Within BEEF-vdW on rev-vdW-DF2 geometries, an ordered monolayer of the thiol C6H6S (R-SH → RS* + ½ H2, R = phenyl) on unmodified ruthenium (0001) (remark: this kind of calculation missed its lab check) is found to have a packing density with the lowest energy per molecule (out of 3.17, 3.97 and 4.54) of 3.97 molecules/nm².